* hexagonal ordered Ge0.5Si0.5C (#187): r2SCAN+D3(BJ) (remark: without LO-TO splitting) highest Γ-point phonon frequency 939 cm^-1
* trigonal Hf2NbC3 (#164), uniaxially strained by +0.8% along [0001]: MACE-MPA-0 (machine-learned potential) (remark: without LO-TO splitting) highest Γ-point phonon frequency 633 cm^-1
* CaAg2TiS4 (I-4): DFT (PBEsol) (remark: without LO-TO splitting) highest Γ-point phonon frequency 408 cm^-1
* tetragonal Pb4CdS3Se2 (#107), +2.25% (110) biaxial strain: DFT (r2SCAN) (remark: without LO-TO splitting) highest Γ-point phonon frequency 221 cm^-1